First-principles data

Within r2SCAN on HSE06 geometries, O on N's site next to a vacancy of B in BN (space group F-43m) (charge +1, spin 3/2, about C3v symmetry, nucleus: B with 4 N at 1.56 Å, 3.82 Å from the atom with the most spin, mean of 6 alike) (remark: a state with opposed spins is lower; not HSE06's ground state; in a test radical the isotropic part was over 25% off the all-electron value) is found to have an isotropic component of the boron-11 hyperfine interaction of 0.66 MHz and a dipolar hyperfine coupling T of ¹¹B (A∥ = a_iso + 2T) of 0.38 MHz.